Formula	Space group	Case	Method	Remark	Result
corundum (aluminum oxide)	-	Si–H complex (Si(Al)–Hᵢ), charge 0, C1 symmetry, local vibrational mode: the highest of 3, mainly a stretch of Si-H	RPBE at r²SCAN's lattice	the structure may be metastable in r2SCAN	harmonic vibrational wavenumber 2584 cm-1
beta-silicon nitride	P6₃/m, hexagonal	Si–H complex (Si(N)–Hᵢ), charge 0, C1 but nearly Cs symmetry, local vibrational mode: the 2nd highest of 2, a bend or wag of H across its bond to Si, in a phonon gap	r2SCAN	its lab check passed, but had no case like this	harmonic vibrational wavenumber 820 cm-1
bare silicon (001) surface with a 2×1 reconstruction	-	band of the antisymmetric deformation of GeH3 bonded to Ge (2 modes per cell) at the reacting site after the step GeH4(g) → GeH3* + H* (at neighbouring atoms of two dimers in one row (bare Si and bare Ge)), cell area 2.4 nm²	rev-vdW-DF2	the product may have lower forms	intensity-weighted band centre (harmonic) 844 cm-1
amorphous SiO2 with 4.1 Si-CH3 per nm²	-	band of the rock of CH3 bonded to Si (the lower in wavenumber of 2 such; 2 modes per cell), cell area 1.5 nm²	r²SCAN+rVV10	such values missed their lab check in r2SCAN+rVV10; one small patch, and a learned potential made the glass	intensity-weighted band centre (harmonic) 729 cm-1; harmonic wavenumber with deuterium substituted for hydrogen 572 cm-1